{"formula": "ordered Ga0.5Al0.5Sb0.25As0.75", "sg": "Fmm2", "case": "P = 2 GPa", "xc": "DFT (PBEsol)", "lattice parameter a [Å]": 8.117, "lattice parameter b [Å]": 8.114, "unit-cell parameter c [Å]": 11.45, "density ρ [g/cm³]": 4.757, "average nearest-neighbor distance [Å]": 2.457, "shortest center-to-vertex distance in the Al coordination polyhedron [Å]": 2.433}
{"formula": "caesium (Cs)", "sg": "Im-3m", "expt.": "a = 6.067 Å (bcc), density = 1.87 g/cm³ (bcc, 298 K)", "xc": "DFT (r2SCAN)", "lattice parameter a [Å]": 6.267, "density ρ [g/cm³]": 1.793, "average nearest-neighbor distance [Å]": 5.427, "shortest center-to-vertex distance in the Cs coordination polyhedron [Å]": 5.427, "maximum first-shell bond length around cesium [Å]": 5.427}
{"formula": "ordered PbS0.5Se0.5", "sg": "R-3m", "case": "(0001) in-plane biaxial strain of +1.5%", "xc": "DFT (PBE)", "lattice parameter a [Å]": 4.387, "unit-cell parameter c [Å]": 20.86, "density ρ [g/cm³]": 7.531, "average nearest-neighbor distance [Å]": 3.053, "shortest center-to-vertex distance in the Se coordination polyhedron [Å]": 3.110, "maximum first-shell bond length around selenium [Å]": 3.110}
{"formula": "ScCo3B2", "sg": "P6/mmm", "case": "(11-20) in-plane biaxial strain of -1.5%", "expt.": "unstrained ScCo3B2 (P6/mmm): a = 4.889 Å (298 K)", "xc": "DFT (PBE)", "lattice parameter a [Å]": 4.857, "unit-cell parameter c [Å]": 2.912, "density ρ [g/cm³]": 6.707, "average nearest-neighbor distance [Å]": 2.150, "shortest center-to-vertex distance in the Co coordination polyhedron [Å]": 2.021, "maximum first-shell bond length around cobalt [Å]": 2.031}